First-principles data

Q: What does DFT-HSE06 give for a Si–C defect pair (Si$_{\mathrm{Hf}}$–C$_{\mathrm{O}}$) in polar orthorhombic hafnium(IV) oxide [Pca2$_{1}$] (charge +1, spin 1/2, on the O site with 4 Hf at a mean 2.18 Å, about C1 symmetry, nucleus: O with 3 Hf at 2.02 to 2.14 Å, 3.14 Å from the atom with the most spin) (remark: the electron may be partly the host's own)?
A: The isotropic hyperfine parameter a for ¹⁷O is -7.68 MHz, the ¹⁷O anisotropic hfi parameter (A∥ − a)/2 is -3.10 MHz, the ¹⁷O nuclear quadrupole coupling e²Qq/h is 1.26 MHz, the asymmetry of the EFG tensor is 0.78, the Voronoi spin population of the atom is 0.024 electrons and the l = 0 projected spin population in the atom's PAW sphere is 0.001 electrons.

Q: What does r2SCAN on HSE06 geometries give for Ag on Ge's site in rutile GeO2 [P42/mnm] (charge -1, spin 1, about D2h symmetry, nucleus: O with 3 Ge at 1.86 to 1.90 Å, 4.38 Å from the atom with the most spin, mean of 2 alike) (remark: in a test radical the isotropic part was over 25% off the all-electron value)?
A: The isotropic hyperfine parameter a for ¹⁷O is -8.65 MHz and the ¹⁷O anisotropic hfi parameter (A∥ − a)/2 is -1.54 MHz.